Simulation summary

formula; symmetry; functional; Cr 3d orbital occupancy per atom; EF-referenced center of mass of the occupied Cr 3d partial DOS [eV]; Rh 4d orbital occupancy per atom; EF-referenced center of mass of the occupied Rh 4d partial DOS [eV]; As 4s orbital occupancy per atom; EF-referenced center of mass of the occupied As 4s partial DOS [eV]
CrRhAs2; Pmn2_1; r2SCAN meta-GGA; 5.0; -2.45; 8.3; -3.32; 1.6; -11.96